Simulation summary

| formula | symmetry | system | method | remark | result |
|---|---|---|---|---|---|
| low-cristobalite SiO2(101) (single-silanol coverage: 4.9 nm⁻²) | - | band of the bend of OH bonded to Al and Si (mixed with the rock of CH3 bonded to Al; the lower in wavenumber of 2 such; one mode per cell) at the reacting site after the step O-SiMe3* + AlMe3 → O-AlMe2* + SiMe4 (earlier: SiMe3(NMe2) binds at O-H and loses NMe2 as HNMe2), cell area 1.6 nm² | r2SCAN+rVV10 | such values missed their lab check in r2SCAN+rVV10; the product may have lower forms; less sure, as it couples to atoms that were held | harmonic wavenumber 556 cm-1; harmonic wavenumber with D in place of H 424 cm-1 |
| O at a Σ = 5 (001) twist boundary in fcc Al | - | one segregated atom for every 0.80 nm² of boundary | r2SCAN | not checked against measurements | free-surface segregation energy from an interstitial site in bulk Al (negative if bound) (solute left where the cleavage finds it) -0.02 eV |
| 2H-aluminum nitride | - | Hf_Al-Hf_Al complex, charge -1, spin 1/2, about Cs symmetry, nucleus: N with 2 Al at 1.77 to 1.83 Å and 2 Hf at 2.09 Å, 2.09 Å from the atom with the most spin | PBEsol on HSE06 geometries | - | isotropic ¹⁴N hyperfine coupling a -0.13 MHz; axial ¹⁴N hyperfine coupling b (A∥ = a + 2b) 1.73 MHz; net spin on the atom (in its Voronoi cell) 0.049 electrons |
| divanadium nitride (V2N) | P-31m | Rh_N defect, most favorable crystallographically distinct site | r2SCAN | not checked against measurements | solution energy (against bulk Rh and N2) 6.21 eV |
| amorphous In-Zn mixed oxide with a molar In-to-Zn ratio of 2:1 | - | O atom (bonded to 4 In; 3.43 Å from the defect) at interstitial H (charge +1; as a hydroxyl; nearest metals Zn at 2.3 Å, In at 2.6 Å, In at 2.7 Å, In at 2.8 Å and In at 3.0 Å) | r2SCAN | not checked against measurements; a learned potential made the glass; without the cell's charged background, about 0.2 eV higher per unit of positive charge; with the core hole its sign may differ | initial-state O 1s binding-energy shift (relative to its element's mean in the defect-free film) 0.05 eV; initial-state O 1s binding-energy shift (relative to the same atom without the defect) 0.13 eV |
| wurtzite GaN | P63mc | Cd on Ga's site next to Cd on Ga's site, net spin 3 μB at charge +1 and 2 μB at charge 0 | HISS | the spin is unsure; such values missed their lab check | vertical emission energy if radiative (electron capture at charge +1) 3.19 eV; vertical photoionization energy (hole release from charge +1) 0.87 eV |
| amorphous InGaZnO4 (cooled at 3 K/ps) | - | hydroxyl's O at interstitial H (charge +1) | r2SCAN with half a core hole | such values missed their lab check; a learned potential made the glass; some sites include a lasting rearrangement of the glass | centroid of the O K-edge absorption (over 528 to 548 eV, with 1 eV broadening, calibrated to ZnO's measured peak, mean over the 3 sites where it's bonded to 1 In and 1 Zn) 539.98 eV; centroid of the O K-edge absorption (over 528 to 548 eV, with 1 eV broadening, calibrated to ZnO's measured peak, mean over the 4 sites where it's bonded to 1 In and 2 Zn) 540.13 eV; shift of the onset of the O K-edge absorption (relative to the same atom without the defect, mean over 33 sites) 1.89 eV; shift of the onset of the O K-edge absorption (relative to the same atom without the defect, lowest of 33 sites) 1.30 eV; shift of the onset of the O K-edge absorption (relative to the same atom without the defect, highest of 33 sites) 2.69 eV; scatter (1σ) of the shift of the onset of the O K-edge absorption (over 33 sites) 0.34 eV |
| Al3O3N (amorphous) | - | reaction Al-N + NH3 → Al-NH2 + H-N of one molecule with one Al-N bond, local geometry of one 2.04 Å bond selected for an energetically low transition state: target Al linked to 1 O and 3 N, outgoing N to 4 Al with back bonds at 107°, 110° and 112° to the reacting bond | r2SCAN+rVV10 | a learned potential made the glass | theoretical gap of the cell at Γ (before the molecule comes) 3.90 eV; theoretical gap of the cell at Γ (with the molecule beside it, before it reacts) 3.48 eV; theoretical gap of the cell at Γ (at the transition state) 3.65 eV; theoretical gap of the cell at Γ (in the product) 4.12 eV |
| C-type yttrium oxide | - | Si_Y-N_O complex, charge +3, C1 symmetry, atom: the defect's N, with 1 O, 1 Si and 1 Y as neighbours | r2SCAN | - | on-site force constant (stiffest axis, with all other atoms held) 28.8 eV/Å²; on-site force constant (middle axis, with all other atoms held) 21.9 eV/Å²; on-site force constant (softest axis, with all other atoms held) 5.24 eV/Å² |
| gas-phase ligand exchange Al(CH3CH(CH3)O)(CH3)2 + GeH4 → AlH(CH3)2 + GeH3OCH(CH3)2 | - | - | r2SCAN-D4//ωB97X-D3(BJ) | not checked against measurements | reaction enthalpy at 298 K 125.2 kJ/mol |
| Co2Si | Pnma | randomly placed interstitial O atoms, 6.2 per 100 lattice sites, begun with parallel moments | LDA on PBEsol geometries | any ferromagnetism of this host is weak, and may not be real | mean size of an atom's magnetic moment 0.26 μB; largest size of an atom's magnetic moment 0.83 μB |
| reaction Rh(cod)(Cp)* → Rh(cyclo[CCHCHCHCH])(cod)* + H* on Rh(111) precovered with 7.6 O per nm² | - | 1.57 nm² cell, cod: 1,5-cyclooctadiene | RPBE//rev-vdW-DF2 | the layer rearranges into a higher form than its reference, and a lower one may exist; the layer has a lower arrangement that the search missed; the search may have missed a lower arrangement of the layer; the reactant is unbound in this method, so this means little | activation barrier from the adsorbed reactant 0.84 eV |